DFT results

Task: estimate the r2SCAN meta-GGA result for UAsTe in I4/mmm.
Answer: band centre from the Fermi level (filled shells, As 4p) -3.01 eV, electrons per atom (filled shells, Te 5s) 1.6, band centre from the Fermi level (filled shells, Te 5s) -11.16 eV, electrons per atom (filled shells, Te 5p) 4.2 and band centre from the Fermi level (filled shells, Te 5p) -2.82 eV

Q: What does r²SCAN+rVV10 give for La8Bi4SbTe3 in R-3m?
A: The band centre from the Fermi level (filled shells, Bi 6p) is -2.28 eV, the electrons per atom (filled shells, Sb 5s) is 1.5, the band centre from the Fermi level (filled shells, Sb 5s) is -9.22 eV, the electrons per atom (filled shells, Sb 5p) is 3.8, the band centre from the Fermi level (filled shells, Sb 5p) is -2.43 eV and the electrons per atom (filled shells, Te 5s) is 1.6.

Task: estimate the r²SCAN+rVV10 result for AgTa4Se6S2 in C2/m.
Answer: band centre from the Fermi level (filled shells, S 3p) -3.78 eV

Q: What does r²SCAN+rVV10 give for CrTa2SeS5 in Cm?
A: The band centre from the Fermi level (filled shells, S 3p) is -3.52 eV.

Q: What does r²SCAN+rVV10 give for La6SbAs3S2 in C2/m?
A: The band centre from the Fermi level (filled shells, S 3p) is -4.30 eV.

Q: What does r2SCAN meta-GGA give for EuNi2P2 in I4/mmm?
A: The band centre from the Fermi level (filled shells, P 3p) is -4.70 eV.

Task: estimate the r²SCAN+rVV10 result for La2BiSb in R-3m.
Answer: band centre from the Fermi level (filled shells, Bi 6p) -1.57 eV, electrons per atom (filled shells, Sb 5s) 1.5, band centre from the Fermi level (filled shells, Sb 5s) -8.55 eV, electrons per atom (filled shells, Sb 5p) 3.8 and band centre from the Fermi level (filled shells, Sb 5p) -1.75 eV

Q: What does r²SCAN+rVV10 give for Hg5In4Cl4 in C2/m?
A: The band centre from the Fermi level (filled shells, Cl 3p) is -4.56 eV.

Q: What does r²SCAN+rVV10 give for La3SbTe2 in P-3m1?
A: The band centre from the Fermi level (filled shells, Sb 5p) is -2.44 eV, the electrons per atom (filled shells, Te 5s) is 1.6, the band centre from the Fermi level (filled shells, Te 5s) is -12.20 eV, the electrons per atom (filled shells, Te 5p) is 4.4 and the band centre from the Fermi level (filled shells, Te 5p) is -3.97 eV.

Task: estimate the r²SCAN+rVV10 result for SnBiAs2 in R-3m.
Answer: band centre from the Fermi level (filled shells, Bi 6p) -3.65 eV, electrons per atom (filled shells, As 4s) 1.7, band centre from the Fermi level (filled shells, As 4s) -10.70 eV, electrons per atom (filled shells, As 4p) 3.6 and band centre from the Fermi level (filled shells, As 4p) -3.03 eV

Q: What does r2SCAN meta-GGA give for HfTiCSe in P-3m1?
A: The band centre from the Fermi level (filled shells, Se 4p) is -4.79 eV.

Q: What does r²SCAN+rVV10 give for Cs2Gd2Bi2S in I4/mmm?
A: The band centre from the Fermi level (filled shells, Bi 6s) is -10.04 eV, the electrons per atom (filled shells, Bi 6p) is 4.1, the band centre from the Fermi level (filled shells, Bi 6p) is -1.42 eV, the electrons per atom (filled shells, S 3p) is 4.6 and the band centre from the Fermi level (filled shells, S 3p) is -4.30 eV.